Simulation summary

## bare Al(111) surface, ordered monolayer of the thiol C12H10S (R-SH → RS* + ½ H2, R = biphenyl-4-yl), molecules packed at 4.15 per nm², 2 to a cell
optB88-vdW on rev-vdW-DF2 geometries results
remark: not checked against measurements; noisy by about 0.05 eV
work function of the bare surface: 4.21 eV